Computed values

Q: What does r2SCAN give for monoclinic Zr3Ti2TaN6 (C2/m, #12)?
A: The computed band-gap energy is 0.00 eV.

Task: estimate the HSE06 result for tetragonal NbRuNiAl (I-4m2, #119).
Answer: computed band-gap energy 0.00 eV

Task: estimate the HSE06 result for trigonal MgCd3S3Se (P3m1, #156).
Answer: computed band-gap energy 2.01 eV

Q: What does PBEsol give for the (110) tetragonal Co2Pt surface (I4/mmm, #139) (slab thickness = 3.7 Å)?
A: The computed band-gap energy is 0.00 eV.

Task: estimate the r2SCAN result for a (100) thin film of YZnSn2 (≈9 Å thick, Sn → Si substitution at the outermost Sn sites).
Answer: computed band-gap energy 0.00 eV

Q: What does HSE06 give for the (100) tetragonal YRh2GaSi surface (P4/nmm, #129) (slab thickness = 8.1 Å)?
A: The computed band-gap energy is 0.00 eV.

Task: estimate the HSE06 result for tetragonal BaGaAl (P4/nmm, #129).
Answer: computed band-gap energy 0.00 eV

Task: estimate the LDA result for tetragonal Ta3VW4 (P4/mmm, #123).
Answer: computed band-gap energy 0.00 eV

Q: What does r2SCAN+D3(BJ)-ATM give for the (001) tetragonal Mg2PdSn2 surface (I41/amd, #141) (slab thickness = 9.8 Å)?
A: The computed band-gap energy is 0.00 eV.

Q: What does HSE06 give for orthorhombic Zn3TeSe2 (I212121, #24)?
A: The computed band-gap energy is 1.50 eV.

Task: estimate the RS-DDH result for LaCN2F (P21/m).
Answer: computed band-gap energy 4.83 eV

Q: What does PBEsol give for the (010) monoclinic Pb2Sn2SeTe3 surface (C2/m, #12) (slab thickness = 8.9 Å)?
A: The computed band-gap energy is 0.51 eV.

Q: What does SG4 give for a (110) thin film of Y2ZnIn (thickness: approx. 10 Å)?
A: The computed band-gap energy is 0.00 eV.

Q: What does HSE06 give for the (100) surface of FePt2Ga (I4/mmm) (3.9 Å film)?
A: The computed band-gap energy is 0.00 eV.

Task: estimate the HSE06 result for the (010) orthorhombic MgIn3Sn2 surface (Cmmm, #65) (slab thickness = 21.4 Å).
Answer: computed band-gap energy 0.00 eV

Task: estimate the HSE06 result for the (110) tetragonal BeSiSb2 surface (I-42d, #122) (slab thickness = 10.2 Å).
Answer: computed band-gap energy 0.60 eV

Task: estimate the HSE06 result for the (110) chalcopyrite InGaSb2 surface (slab thickness = 8.9 Å).
Answer: computed band-gap energy 1.18 eV
In experiments on bulk Ga0.5In0.5Sb (alloy, F-43m), the band gap is 0.43 eV.

Q: What does HSE06 give for the (111) cubic Sc6Si2C surface (Fm-3m, #225) (slab thickness = 15.0 Å)?
A: The computed band-gap energy is 0.00 eV.

Q: What does GW (G₀W₀@r2SCAN) give for tetragonal Sn2SiGeO8 (I-4m2, #119)?
A: The computed band-gap energy is 4.17 eV.

Q: What does HSE06 give for monoclinic CsC2N5 (C2/c, #15) (remark: doubtful: it relaxed to a cell whose proportions differ from the given one's by over 8%)?
A: The computed band-gap energy is 5.92 eV.

Q: What does HSE06+D3 give for a sheet of Pt4S3Se5 (Pm) (2 layers)?
A: The computed band-gap energy is 1.19 eV.

Q: What does HSE06 give for the (100) tetragonal BaMgAg surface (P4/nmm, #129) (slab thickness = 9.4 Å)?
A: The computed band-gap energy is 0.00 eV.

Q: What does HISS give for the (100) monoclinic Ba2OHI surface (C2/m, #12) (slab thickness = 18.2 Å)?
A: The computed band-gap energy is 4.38 eV.

Task: estimate the HSE06 result for Cu8Sn3 (C2/m).
Answer: computed band-gap energy 0.00 eV

Task: estimate the HISS result for the (0001) hexagonal ZrCu3 surface (P63/mmc, #194) (slab thickness = 8.4 Å).
Answer: computed band-gap energy 0.00 eV

Task: estimate the HSE06 result for monoclinic Tl2HfBr2I4 (C2/m, #12).
Answer: computed band-gap energy 3.09 eV

Q: What does HSE06 give for trigonal AlB3P2As2 (P3m1, #156)?
A: The computed band-gap energy is 0.00 eV.

Task: estimate the HISS result for the (100) orthorhombic BeZnS2 surface (Pna21, #33) (slab thickness = 15.5 Å).
Answer: computed band-gap energy 4.86 eV

Task: estimate the HSE06 result for the (110) surface of Mg5Zn (P4/mmm) (8.9 Å film).
Answer: computed band-gap energy 0.00 eV

Task: estimate the PBEsol result for the (101) tetragonal Mg4NbRh5 surface (P4/mmm, #123) (slab thickness = 12.2 Å).
Answer: computed band-gap energy 0.00 eV

Task: estimate the HSE06 result for the (101) tetragonal Mn3Co7 surface (P4/mmm, #123) (slab thickness = 7.2 Å) (remark: not the ground state).
Answer: computed band-gap energy 0.00 eV

Task: estimate the SOGGA result for the (11-20) trigonal Co4NiCu surface (P3m1, #156) (slab thickness = 6.1 Å).
Answer: computed band-gap energy 0.00 eV